Calculated properties

According to HSE, NbRuIrCo in Pmmm (at 1.5 GPa) has a near-Fermi-level density of states (DOS, window half-width ≈ 0.2 eV) of 0.464 states/eV per atom and a Fermi-surface average of v<sub>F</sub> of 5.985 10⁵ m/s.
According to r²SCAN, Sn<sub>3</sub>AgLa<sub>2</sub> in Cm has a near-Fermi-level density of states (DOS, window half-width ≈ 0.2 eV) of 0.540 states/eV per atom, a direction-averaged ω<sub>p</sub> of 2.515 eV and a product of resistivity and electron mean free path, averaged over directions of 31.89 10⁻¹⁶ Ω m².
At the HSE level, PbHgCuAgTe<sub>4</sub> in I-4 (with the lattice vectors of AgCuHgGeTe<sub>4</sub>) shows a near-Fermi-level density of states (DOS, window half-width ≈ 0.2 eV) of 0.063 states/eV per atom.
At the GGA-PBEsol level, Nb2WMo in P4mm shows a near-Fermi-level density of states (DOS, window half-width ≈ 0.2 eV) of 0.578 states/eV per atom, a Fermi-surface average of v<sub>F</sub> of 7.513 10⁵ m/s, a G<sub>VRH</sub> of 91.20 GPa, an E<sub>Hill</sub> of 242.6 GPa, an elastic modulus C<sub>11</sub> of 406.9 GPa and an elastic modulus C<sub>12</sub> of 163.2 GPa.
At the WC level, AlNbZrC in P-6m2 shows a near-Fermi-level density of states (DOS, window half-width ≈ 0.2 eV) of 0.385 states/eV per atom.
At the WC+SOC level, LaNi2In in R-3m shows a near-Fermi-level density of states (DOS, window half-width ≈ 0.2 eV) of 0.785 states/eV per atom and a Fermi-surface average of v<sub>F</sub> of 3.684 10⁵ m/s.
At the HSE level, hcp Ru in P6<sub>3</sub>/mmc (uniaxial [11-20] strain of +1.5%) shows a near-Fermi-level density of states (DOS, window half-width ≈ 0.2 eV) of 0.628 states/eV per atom, a Fermi-surface average of v<sub>F</sub> of 8.144 10⁵ m/s, a strain energy E<sub>s</sub> of 5.456 meV per atom and a uniaxial tensile stress (negative in compression) of 8.430 GPa.
At the vdW-DF2 level, Sc<sub>4</sub>B<sub>2</sub>SbTe in P-6m2 shows a near-Fermi-level density of states (DOS, window half-width ≈ 0.2 eV) of 1.030 states/eV per atom.
At the WC level, YMgLaAg in F-43m shows a near-Fermi-level density of states (DOS, window half-width ≈ 0.2 eV) of 1.270 states/eV per atom and a Fermi-surface average of v<sub>F</sub> of 2.435 10⁵ m/s.
According to GGA-PBEsol, GaInZn<sub>2</sub>Ti<sub>2</sub> in P-6m2 has a near-Fermi-level density of states (DOS, window half-width ≈ 0.2 eV) of 0.350 states/eV per atom, a G<sub>VRH</sub> of 72.21 GPa, an E<sub>Hill</sub> of 178.8 GPa, an elastic modulus C<sub>11</sub> of 213.9 GPa, an elastic modulus C<sub>12</sub> of 93.37 GPa and an elastic modulus C<sub>13</sub> of 54.47 GPa.
At the r2SCAN+rVV10+SOC level, AlGa<sub>3</sub>La in I4mm shows a near-Fermi-level density of states (DOS, window half-width ≈ 0.2 eV) of 0.327 states/eV per atom.
According to GGA-PBEsol, NiIrW<sub>2</sub> in Pmm2 (uniaxial [100] strain of +1.5%) has a near-Fermi-level density of states (DOS, window half-width ≈ 0.2 eV) of 0.637 states/eV per atom, a Fermi-surface average of v<sub>F</sub> of 4.305 10⁵ m/s, a strain energy E<sub>s</sub> of 4.400 meV per atom and a uniaxial tensile stress (negative in compression) of 6.873 GPa.
According to PBEsol+D3, Al<sub>2</sub>GaZnIn in I4mm has a near-Fermi-level density of states (DOS, window half-width ≈ 0.2 eV) of 0.360 states/eV per atom.
At the r2SCAN+SOC level, Pd4AuIn in C2/m shows a near-Fermi-level density of states (DOS, window half-width ≈ 0.2 eV) of 0.415 states/eV per atom.
At the optB88-vdW level, Sn<sub>2</sub>Al<sub>3</sub>ZnCa<sub>3</sub> in P-62m shows a near-Fermi-level density of states (DOS, window half-width ≈ 0.2 eV) of 0.363 states/eV per atom.
At the r²SCAN level, CoCd<sub>4</sub> in I4/m shows a near-Fermi-level density of states (DOS, window half-width ≈ 0.2 eV) of 0.368 states/eV per atom.